Computed values

The (100) face of monoclinic BiS2 (space group P21, No. 4) (S-terminated, with S and BiS beneath, from the bulk band edges) was studied in r²SCAN+rVV10, where its ionization potential (IP) equals 5.75 eV.

Within HSE06 hybrid DFT, the (100) face of tetragonal Bi2OS2 (space group P4/nmm, No. 129) (Bi2OS2-terminated, with Bi2OS2 beneath, from the bulk band edges) is found to have a CBM depth below vacuum of 3.99 eV.

Within r2SCAN meta-GGA, the (100) face of triclinic Ag2Cr2O7 (space group P-1, No. 2) (O-terminated, with O and O beneath) is found to have a directionally averaged tensile surface stress of 0.2 N/m.

Within HSE06 hybrid DFT, the (001) face of triclinic CaNbO4 (space group P-1, No. 2) (terminated by 2 O, with Ca beneath, from the bulk band edges) is found to have an ionization potential (IP) of 9.01 eV.